Within r²SCAN, RbKIn2PbSn in Imm2 is found to have an average distance from K to its 9 nearest neighbors of 3.755 angstrom.